- monoclinic In2Ge2S7 in C2/m, #12: DFT (PBEsol) formation energy -0.24 eV per atom
- cubic Tl2WBr6 in Fm-3m, #225: DFT (LDA) formation energy -0.85 eV per atom
- 1T-HfTe2 in P-3m1, #164, under uniaxial strain of +1.6% in the [11-20] direction, other dimensions fixed: r2SCAN+rVV10 density of states within about 0.2 eV of the Fermi level 0.143 states/eV per atom
- rhombohedral MoTi2NbN4 in R3m, #160: SevenNet-0 (machine-learned potential) bulk modulus 252 GPa
- monoclinic ZrMo2S8 in C2/m, #12: rev-vdW-DF2 density of states within about 0.4 eV of the Fermi level 0.308 states/eV per atom
- orthorhombic Ir2Rh4Al3Cd3 in Pmmm, #47: PET-OMat-S (machine-learned potential) (remark: without LO-TO splitting) highest zone-center phonon frequency 342 cm⁻¹
- CaSnCl4 in C2/m, +3.6% biaxial strain in the (100) plane, other dimensions held: rev-vdW-DF2 calculated band gap 2.91 eV
- orthorhombic ZrNb2Pt in Ama2, #40: r2SCAN-L calculated band gap 0.00 eV